{"formula": "BaSr2Hf3O9", "sg": "P4/mmm", "xc": "SevenNet-0 (machine-learned potential)", "volume [Å³/atom]": 14.4}